Calculations on the NiSi/Si (111) interface, with Ge segregated at the interface with r2SCAN with HSE06 band edges (remark: this method failed its lab check) yield an electron barrier of 0.60 eV and a hole barrier of 0.52 eV.
With r2SCAN+rVV10 with HSE06 band edges, we obtain for P21/m ZrSe3(001) on I-4 ZnAl2Se4(100) a valence offset (film less substrate) of 1.71 eV and a conduction offset (film less substrate) of -0.58 eV.